1. the gas-phase silylation Pt(CH3)2(cod) + SiH2Cl2 → Pt(SiHCl2)(CH3)(cod) + CH4, cod: 1,5-cyclooctadiene: ωB97X-D3(BJ) length of the reacting Pt–C bond in the first reactant 2.06 Å, Mayer bond order (MBO) of the reactive Pt–C bond in the first reactant 0.93, Hirshfeld atomic charge on platinum in reactant 1 0.36 e, d(H–Si) of the reacting bond in the second reactant 1.47 Å, MBO of the reacting H–Si bond in reactant 2 0.94